Simulation summary

According to HSE06+SOC, the GaAs<sub>0.8125</sub>P<sub>0.1875</sub>–In<sub>0.25</sub>Al<sub>0.75</sub>P heterointerface, (001) orientation, at the in-plane lattice constant of GaAs has a CBO (In<sub>0.25</sub>Al<sub>0.75</sub>P − GaAs<sub>0.8125</sub>P<sub>0.1875</sub>) of -0.178 eV, a VBO (GaAs<sub>0.8125</sub>P<sub>0.1875</sub> − In<sub>0.25</sub>Al<sub>0.75</sub>P) of 0.768 eV, a calculated bandgap of GaAs<sub>0.8125</sub>P<sub>0.1875</sub> of 1.46 eV and a calculated bandgap of In<sub>0.25</sub>Al<sub>0.75</sub>P of 2.05 eV.
At the HSE06+SOC level, the In<sub>0.25</sub>Ga<sub>0.75</sub>Sb–In<sub>0.5625</sub>Al<sub>0.4375</sub>As heterointerface, (001) orientation, at the in-plane lattice constant of GaSb shows a CBO (In<sub>0.5625</sub>Al<sub>0.4375</sub>As − In<sub>0.25</sub>Ga<sub>0.75</sub>Sb) of -0.274 eV, a VBO (In<sub>0.25</sub>Ga<sub>0.75</sub>Sb − In<sub>0.5625</sub>Al<sub>0.4375</sub>As) of 0.762 eV, a calculated bandgap of In<sub>0.25</sub>Ga<sub>0.75</sub>Sb of 0.400 eV and a calculated bandgap of In<sub>0.5625</sub>Al<sub>0.4375</sub>As of 0.887 eV.
At the a dielectric-dependent hybrid+SOC level, PbTiO3/NaTa0.5Sb0.5O3 on AgNbO3(001) (remark: this method failed a lab check: barrier for electrons) shows a CBO (NaTa<sub>0.5</sub>Sb<sub>0.5</sub>O<sub>3</sub> − PbTiO<sub>3</sub>) of 1.03 eV.
At the HSE06+SOC level, the In<sub>0.5</sub>Ga<sub>0.5</sub>As<sub>0.9375</sub>P<sub>0.0625</sub>–In<sub>0.5</sub>Al<sub>0.5</sub>As heterointerface, (001) orientation, at the in-plane lattice constant of InP shows a CBO (In<sub>0.5</sub>Al<sub>0.5</sub>As − In<sub>0.5</sub>Ga<sub>0.5</sub>As<sub>0.9375</sub>P<sub>0.0625</sub>) of 0.478 eV, a VBO (In<sub>0.5</sub>Ga<sub>0.5</sub>As<sub>0.9375</sub>P<sub>0.0625</sub> − In<sub>0.5</sub>Al<sub>0.5</sub>As) of 0.253 eV, a calculated bandgap of In<sub>0.5</sub>Ga<sub>0.5</sub>As<sub>0.9375</sub>P<sub>0.0625</sub> of 0.698 eV and a calculated bandgap of In<sub>0.5</sub>Al<sub>0.5</sub>As of 1.43 eV.
According to HSE06+SOC, the GaAs<sub>0.0625</sub>Sb<sub>0.9375</sub>–AlAs heterointerface, (001) orientation, at the in-plane lattice constant of In<sub>0.49</sub>Ga<sub>0.51</sub>As has a CBO (AlAs − GaAs<sub>0.0625</sub>Sb<sub>0.9375</sub>) of -0.282 eV, a VBO (GaAs<sub>0.0625</sub>Sb<sub>0.9375</sub> − AlAs) of 1.29 eV, a calculated bandgap of GaAs<sub>0.0625</sub>Sb<sub>0.9375</sub> of 0.667 eV and a calculated bandgap of AlAs of 1.67 eV.
According to HSE06+SOC, the In<sub>0.75</sub>Al<sub>0.1875</sub>Ga<sub>0.0625</sub>As–In<sub>0.625</sub>Al<sub>0.375</sub>As<sub>0.6875</sub>Sb<sub>0.3125</sub> heterointerface, (001) orientation, at the in-plane lattice constant of In<sub>0.875</sub>Al<sub>0.125</sub>As has a CBO (In<sub>0.625</sub>Al<sub>0.375</sub>As<sub>0.6875</sub>Sb<sub>0.3125</sub> − In<sub>0.75</sub>Al<sub>0.1875</sub>Ga<sub>0.0625</sub>As) of 0.367 eV, a VBO (In<sub>0.75</sub>Al<sub>0.1875</sub>Ga<sub>0.0625</sub>As − In<sub>0.625</sub>Al<sub>0.375</sub>As<sub>0.6875</sub>Sb<sub>0.3125</sub>) of -0.226 eV, a calculated bandgap of In<sub>0.75</sub>Al<sub>0.1875</sub>Ga<sub>0.0625</sub>As of 0.651 eV and a calculated bandgap of In<sub>0.625</sub>Al<sub>0.375</sub>As<sub>0.6875</sub>Sb<sub>0.3125</sub> of 0.791 eV.
According to HSE06+SOC, the In<sub>0.25</sub>Ga<sub>0.75</sub>N–GaN heterointerface, (0001) orientation, at the in-plane lattice constant of In<sub>0.25</sub>Ga<sub>0.75</sub>N has a CBO (GaN − In<sub>0.25</sub>Ga<sub>0.75</sub>N) of 0.488 eV, a calculated bandgap of In<sub>0.25</sub>Ga<sub>0.75</sub>N of 2.26 eV and a calculated bandgap of GaN of 2.83 eV.
According to HSE06+SOC, the GaAs<sub>0.125</sub>Sb<sub>0.875</sub>–In<sub>0.0625</sub>Al<sub>0.9375</sub>As heterointerface, (001) orientation, at the in-plane lattice constant of AlAs<sub>0.55</sub>Sb<sub>0.45</sub> has a CBO (In<sub>0.0625</sub>Al<sub>0.9375</sub>As − GaAs<sub>0.125</sub>Sb<sub>0.875</sub>) of -0.148 eV, a VBO (GaAs<sub>0.125</sub>Sb<sub>0.875</sub> − In<sub>0.0625</sub>Al<sub>0.9375</sub>As) of 1.14 eV, a calculated bandgap of GaAs<sub>0.125</sub>Sb<sub>0.875</sub> of 0.656 eV and a calculated bandgap of In<sub>0.0625</sub>Al<sub>0.9375</sub>As of 1.65 eV.
According to a dielectric-dependent hybrid+SOC, the NaSbO<sub>3</sub>–PbTi<sub>0.25</sub>Ge<sub>0.75</sub>O<sub>3</sub> heterointerface, (001) orientation, at the in-plane lattice constant of SrHf<sub>0.25</sub>Ti<sub>0.75</sub>O<sub>3</sub> (remark: this method failed a lab check: barrier for electrons) has a CBO (PbTi<sub>0.25</sub>Ge<sub>0.75</sub>O<sub>3</sub> − NaSbO<sub>3</sub>) of 1.23 eV.
At the HSE06+SOC level, In0.1875Ga0.8125As0.6875Sb0.3125/In0.25Al0.75As0.4375Sb0.5625 on InP(001) shows a CBO (In<sub>0.25</sub>Al<sub>0.75</sub>As<sub>0.4375</sub>Sb<sub>0.5625</sub> − In<sub>0.1875</sub>Ga<sub>0.8125</sub>As<sub>0.6875</sub>Sb<sub>0.3125</sub>) of 0.705 eV, a VBO (In<sub>0.1875</sub>Ga<sub>0.8125</sub>As<sub>0.6875</sub>Sb<sub>0.3125</sub> − In<sub>0.25</sub>Al<sub>0.75</sub>As<sub>0.4375</sub>Sb<sub>0.5625</sub>) of 0.0769 eV, a calculated bandgap of In<sub>0.1875</sub>Ga<sub>0.8125</sub>As<sub>0.6875</sub>Sb<sub>0.3125</sub> of 0.569 eV and a calculated bandgap of In<sub>0.25</sub>Al<sub>0.75</sub>As<sub>0.4375</sub>Sb<sub>0.5625</sub> of 1.35 eV.
According to HSE06+SOC, the In<sub>0.125</sub>Ga<sub>0.875</sub>N–In<sub>0.25</sub>Ga<sub>0.75</sub>N heterointerface, (0001) orientation, at the in-plane lattice constant of GaN has a CBO (In<sub>0.25</sub>Ga<sub>0.75</sub>N − In<sub>0.125</sub>Ga<sub>0.875</sub>N) of -0.317 eV, a calculated bandgap of In<sub>0.125</sub>Ga<sub>0.875</sub>N of 2.75 eV and a calculated bandgap of In<sub>0.25</sub>Ga<sub>0.75</sub>N of 2.30 eV.
According to HSE06+SOC, the Al<sub>0.25</sub>Ga<sub>0.75</sub>N–AlN heterointerface, (10−10) orientation, at the in-plane lattice constant of Al<sub>0.625</sub>Ga<sub>0.375</sub>N has a CBO (AlN − Al<sub>0.25</sub>Ga<sub>0.75</sub>N) of 0.943 eV, a calculated bandgap of Al<sub>0.25</sub>Ga<sub>0.75</sub>N of 3.89 eV and a calculated bandgap of AlN of 5.53 eV.
According to HSE06+SOC, the Hg<sub>0.625</sub>Zn<sub>0.375</sub>S–ZnS<sub>0.3125</sub>Se<sub>0.6875</sub> heterointerface, (001) orientation, at the in-plane lattice constant of ZnS<sub>0.5625</sub>Se<sub>0.4375</sub> has a CBO (ZnS<sub>0.3125</sub>Se<sub>0.6875</sub> − Hg<sub>0.625</sub>Zn<sub>0.375</sub>S) of 1.46 eV, a VBO (Hg<sub>0.625</sub>Zn<sub>0.375</sub>S − ZnS<sub>0.3125</sub>Se<sub>0.6875</sub>) of -0.0527 eV, a calculated bandgap of Hg<sub>0.625</sub>Zn<sub>0.375</sub>S of 1.16 eV and a calculated bandgap of ZnS<sub>0.3125</sub>Se<sub>0.6875</sub> of 2.56 eV.
According to HSE06+SOC, the In<sub>0.75</sub>Al<sub>0.25</sub>As–In<sub>0.1875</sub>Al<sub>0.8125</sub>As<sub>0.25</sub>Sb<sub>0.75</sub> heterointerface, (001) orientation, at the in-plane lattice constant of GaSb has a CBO (In<sub>0.1875</sub>Al<sub>0.8125</sub>As<sub>0.25</sub>Sb<sub>0.75</sub> − In<sub>0.75</sub>Al<sub>0.25</sub>As) of 1.03 eV, a VBO (In<sub>0.75</sub>Al<sub>0.25</sub>As − In<sub>0.1875</sub>Al<sub>0.8125</sub>As<sub>0.25</sub>Sb<sub>0.75</sub>) of -0.203 eV, a calculated bandgap of In<sub>0.75</sub>Al<sub>0.25</sub>As of 0.631 eV and a calculated bandgap of In<sub>0.1875</sub>Al<sub>0.8125</sub>As<sub>0.25</sub>Sb<sub>0.75</sub> of 1.46 eV.
According to a dielectric-dependent hybrid+SOC, PbTiO3/CaHfO3 on SrZr0.25Ti0.75O3(001) (remark: this method failed a lab check: barrier for electrons) has a CBO (CaHfO<sub>3</sub> − PbTiO<sub>3</sub>) of 2.86 eV.
At the HSE06+SOC level, the Si<sub>0.90625</sub>Ge<sub>0.09375</sub>–Si<sub>0.25</sub>Ge<sub>0.75</sub> heterointerface, (001) orientation, at the in-plane lattice constant of Si shows a CBO (Si<sub>0.25</sub>Ge<sub>0.75</sub> − Si<sub>0.90625</sub>Ge<sub>0.09375</sub>) of 0.247 eV, a VBO (Si<sub>0.90625</sub>Ge<sub>0.09375</sub> − Si<sub>0.25</sub>Ge<sub>0.75</sub>) of -0.685 eV, a calculated bandgap of Si<sub>0.90625</sub>Ge<sub>0.09375</sub> of 1.05 eV and a calculated bandgap of Si<sub>0.25</sub>Ge<sub>0.75</sub> of 0.608 eV.
According to HSE06+SOC, In0.5Al0.5As/In0.0625Ga0.9375Sb on In0.625Al0.375As(001) has a CBO (In<sub>0.0625</sub>Ga<sub>0.9375</sub>Sb − In<sub>0.5</sub>Al<sub>0.5</sub>As) of 0.363 eV, a VBO (In<sub>0.5</sub>Al<sub>0.5</sub>As − In<sub>0.0625</sub>Ga<sub>0.9375</sub>Sb) of -1.09 eV, a calculated bandgap of In<sub>0.5</sub>Al<sub>0.5</sub>As of 1.35 eV and a calculated bandgap of In<sub>0.0625</sub>Ga<sub>0.9375</sub>Sb of 0.621 eV.
According to HSE06+SOC, the In<sub>0.9375</sub>Al<sub>0.0625</sub>As<sub>0.3125</sub>P<sub>0.6875</sub>–CdS<sub>0.9375</sub>Se<sub>0.0625</sub> heterointerface, (110) orientation, at the in-plane lattice constant of InP (remark: this method failed a lab check: barrier for electrons) has a CBO (CdS<sub>0.9375</sub>Se<sub>0.0625</sub> − In<sub>0.9375</sub>Al<sub>0.0625</sub>As<sub>0.3125</sub>P<sub>0.6875</sub>) of -0.165 eV.
At the HSE06+SOC level, GaSb/In0.3125Al0.6875As on In0.75Al0.25As(001) shows a CBO (In<sub>0.3125</sub>Al<sub>0.6875</sub>As − GaSb) of -0.142 eV, a VBO (GaSb − In<sub>0.3125</sub>Al<sub>0.6875</sub>As) of 0.952 eV, a calculated bandgap of GaSb of 0.687 eV and a calculated bandgap of In<sub>0.3125</sub>Al<sub>0.6875</sub>As of 1.50 eV.
According to HSE06+SOC, the In<sub>0.8125</sub>Ga<sub>0.1875</sub>As–AlAs<sub>0.4375</sub>Sb<sub>0.5625</sub> heterointerface, (001) orientation, at the in-plane lattice constant of InAs has a CBO (AlAs<sub>0.4375</sub>Sb<sub>0.5625</sub> − In<sub>0.8125</sub>Ga<sub>0.1875</sub>As) of 1.05 eV, a VBO (In<sub>0.8125</sub>Ga<sub>0.1875</sub>As − AlAs<sub>0.4375</sub>Sb<sub>0.5625</sub>) of 0.0206 eV, a calculated bandgap of In<sub>0.8125</sub>Ga<sub>0.1875</sub>As of 0.262 eV and a calculated bandgap of AlAs<sub>0.4375</sub>Sb<sub>0.5625</sub> of 1.34 eV.
According to HSE06+SOC, the Hg<sub>0.4375</sub>Zn<sub>0.5625</sub>Te–Cd<sub>0.875</sub>Mg<sub>0.125</sub>Se<sub>0.375</sub>Te<sub>0.625</sub> heterointerface, (110) orientation, at the in-plane lattice constant of CdTe has a CBO (Cd<sub>0.875</sub>Mg<sub>0.125</sub>Se<sub>0.375</sub>Te<sub>0.625</sub> − Hg<sub>0.4375</sub>Zn<sub>0.5625</sub>Te) of 0.182 eV, a VBO (Hg<sub>0.4375</sub>Zn<sub>0.5625</sub>Te − Cd<sub>0.875</sub>Mg<sub>0.125</sub>Se<sub>0.375</sub>Te<sub>0.625</sub>) of 0.438 eV, a calculated bandgap of Hg<sub>0.4375</sub>Zn<sub>0.5625</sub>Te of 0.485 eV and a calculated bandgap of Cd<sub>0.875</sub>Mg<sub>0.125</sub>Se<sub>0.375</sub>Te<sub>0.625</sub> of 1.11 eV.
According to HSE06+SOC, the Zn<sub>0.5625</sub>Cd<sub>0.4375</sub>Se–Zn<sub>0.25</sub>Mg<sub>0.75</sub>Se heterointerface, (001) orientation, at the in-plane lattice constant of Zn<sub>0.625</sub>Cd<sub>0.375</sub>Se has a CBO (Zn<sub>0.25</sub>Mg<sub>0.75</sub>Se − Zn<sub>0.5625</sub>Cd<sub>0.4375</sub>Se) of 0.698 eV, a VBO (Zn<sub>0.5625</sub>Cd<sub>0.4375</sub>Se − Zn<sub>0.25</sub>Mg<sub>0.75</sub>Se) of 0.640 eV, a calculated bandgap of Zn<sub>0.5625</sub>Cd<sub>0.4375</sub>Se of 1.80 eV and a calculated bandgap of Zn<sub>0.25</sub>Mg<sub>0.75</sub>Se of 3.14 eV.
According to a dielectric-dependent hybrid+SOC, PbHf0.25Ti0.75O3/SrSnO3 on BaHf0.25Ti0.75O3(001) (remark: this method failed a lab check: barrier for electrons) has a CBO (SrSnO<sub>3</sub> − PbHf<sub>0.25</sub>Ti<sub>0.75</sub>O<sub>3</sub>) of 0.214 eV.
According to HSE06+SOC, GaAs/ZnS0.4375Te0.5625 on GaAs(110) (remark: this method failed a lab check: barrier for electrons) has a CBO (ZnS<sub>0.4375</sub>Te<sub>0.5625</sub> − GaAs) of 0.418 eV.
According to HSE06+SOC, the In<sub>0.4375</sub>Ga<sub>0.5625</sub>As–In<sub>0.375</sub>Ga<sub>0.625</sub>As<sub>0.625</sub>P<sub>0.375</sub> heterointerface, (001) orientation, at the in-plane lattice constant of In<sub>0.5</sub>Al<sub>0.5</sub>As has a CBO (In<sub>0.375</sub>Ga<sub>0.625</sub>As<sub>0.625</sub>P<sub>0.375</sub> − In<sub>0.4375</sub>Ga<sub>0.5625</sub>As) of 0.200 eV, a VBO (In<sub>0.4375</sub>Ga<sub>0.5625</sub>As − In<sub>0.375</sub>Ga<sub>0.625</sub>As<sub>0.625</sub>P<sub>0.375</sub>) of 0.0435 eV, a calculated bandgap of In<sub>0.4375</sub>Ga<sub>0.5625</sub>As of 0.645 eV and a calculated bandgap of In<sub>0.375</sub>Ga<sub>0.625</sub>As<sub>0.625</sub>P<sub>0.375</sub> of 0.888 eV.
According to HSE06+SOC, the In<sub>0.6875</sub>Ga<sub>0.3125</sub>As–Al<sub>0.625</sub>Ga<sub>0.375</sub>As<sub>0.75</sub>Sb<sub>0.25</sub> heterointerface, (001) orientation, at the in-plane lattice constant of In<sub>0.25</sub>Ga<sub>0.75</sub>As has a CBO (Al<sub>0.625</sub>Ga<sub>0.375</sub>As<sub>0.75</sub>Sb<sub>0.25</sub> − In<sub>0.6875</sub>Ga<sub>0.3125</sub>As) of 0.992 eV, a VBO (In<sub>0.6875</sub>Ga<sub>0.3125</sub>As − Al<sub>0.625</sub>Ga<sub>0.375</sub>As<sub>0.75</sub>Sb<sub>0.25</sub>) of 0.129 eV, a calculated bandgap of In<sub>0.6875</sub>Ga<sub>0.3125</sub>As of 0.505 eV and a calculated bandgap of Al<sub>0.625</sub>Ga<sub>0.375</sub>As<sub>0.75</sub>Sb<sub>0.25</sub> of 1.62 eV.
At the a dielectric-dependent hybrid+SOC level, β-Ga2O3/β-Al1.5In0.5O3 on β-Al0.5In0.5GaO3(010) shows a CBO (β-Al<sub>1.5</sub>In<sub>0.5</sub>O<sub>3</sub> − β-Ga<sub>2</sub>O<sub>3</sub>) of 0.867 eV, a calculated bandgap of β-Ga<sub>2</sub>O<sub>3</sub> of 4.80 eV and a calculated bandgap of β-Al<sub>1.5</sub>In<sub>0.5</sub>O<sub>3</sub> of 5.94 eV.
According to HSE06+SOC, In0.875Ga0.125As0.4375P0.5625/In0.875Ga0.125P on In0.25Ga0.75As(001) has a CBO (In<sub>0.875</sub>Ga<sub>0.125</sub>P − In<sub>0.875</sub>Ga<sub>0.125</sub>As<sub>0.4375</sub>P<sub>0.5625</sub>) of 0.199 eV, a VBO (In<sub>0.875</sub>Ga<sub>0.125</sub>As<sub>0.4375</sub>P<sub>0.5625</sub> − In<sub>0.875</sub>Ga<sub>0.125</sub>P) of 0.301 eV, a calculated bandgap of In<sub>0.875</sub>Ga<sub>0.125</sub>As<sub>0.4375</sub>P<sub>0.5625</sub> of 0.962 eV and a calculated bandgap of In<sub>0.875</sub>Ga<sub>0.125</sub>P of 1.46 eV.
According to a dielectric-dependent hybrid+SOC, the LaAl<sub>0.25</sub>Lu<sub>0.75</sub>O<sub>3</sub>–KNb<sub>0.5</sub>Sb<sub>0.5</sub>O<sub>3</sub> heterointerface, (001) orientation, at the in-plane lattice constant of KNb<sub>0.5</sub>Sb<sub>0.5</sub>O<sub>3</sub> (remark: this method failed a lab check: barrier for electrons) has a CBO (KNb<sub>0.5</sub>Sb<sub>0.5</sub>O<sub>3</sub> − LaAl<sub>0.25</sub>Lu<sub>0.75</sub>O<sub>3</sub>) of -2.67 eV.
At the HSE06+SOC level, the In<sub>0.3125</sub>Ga<sub>0.6875</sub>As–In<sub>0.3125</sub>Ga<sub>0.6875</sub>As<sub>0.5</sub>P<sub>0.5</sub> heterointerface, (001) orientation, at the in-plane lattice constant of In<sub>0.25</sub>Al<sub>0.75</sub>As shows a CBO (In<sub>0.3125</sub>Ga<sub>0.6875</sub>As<sub>0.5</sub>P<sub>0.5</sub> − In<sub>0.3125</sub>Ga<sub>0.6875</sub>As) of 0.284 eV, a VBO (In<sub>0.3125</sub>Ga<sub>0.6875</sub>As − In<sub>0.3125</sub>Ga<sub>0.6875</sub>As<sub>0.5</sub>P<sub>0.5</sub>) of 0.154 eV, a calculated bandgap of In<sub>0.3125</sub>Ga<sub>0.6875</sub>As of 0.801 eV and a calculated bandgap of In<sub>0.3125</sub>Ga<sub>0.6875</sub>As<sub>0.5</sub>P<sub>0.5</sub> of 1.24 eV.
At the HSE06+SOC level, the Si<sub>0.09375</sub>Ge<sub>0.90625</sub>–Si<sub>0.71875</sub>Ge<sub>0.28125</sub> heterointerface, (001) orientation, at the in-plane lattice constant of Si<sub>0.75</sub>Ge<sub>0.25</sub> shows a CBO (Si<sub>0.71875</sub>Ge<sub>0.28125</sub> − Si<sub>0.09375</sub>Ge<sub>0.90625</sub>) of -0.272 eV, a VBO (Si<sub>0.09375</sub>Ge<sub>0.90625</sub> − Si<sub>0.71875</sub>Ge<sub>0.28125</sub>) of 0.654 eV, a calculated bandgap of Si<sub>0.09375</sub>Ge<sub>0.90625</sub> of 0.634 eV and a calculated bandgap of Si<sub>0.71875</sub>Ge<sub>0.28125</sub> of 1.02 eV.
According to HSE06+SOC, the In<sub>0.25</sub>Ga<sub>0.75</sub>As<sub>0.25</sub>Sb<sub>0.75</sub>–In<sub>0.25</sub>Al<sub>0.75</sub>As heterointerface, (001) orientation, at the in-plane lattice constant of InP has a CBO (In<sub>0.25</sub>Al<sub>0.75</sub>As − In<sub>0.25</sub>Ga<sub>0.75</sub>As<sub>0.25</sub>Sb<sub>0.75</sub>) of 0.289 eV, a VBO (In<sub>0.25</sub>Ga<sub>0.75</sub>As<sub>0.25</sub>Sb<sub>0.75</sub> − In<sub>0.25</sub>Al<sub>0.75</sub>As) of 1.06 eV, a calculated bandgap of In<sub>0.25</sub>Ga<sub>0.75</sub>As<sub>0.25</sub>Sb<sub>0.75</sub> of 0.403 eV and a calculated bandgap of In<sub>0.25</sub>Al<sub>0.75</sub>As of 1.75 eV.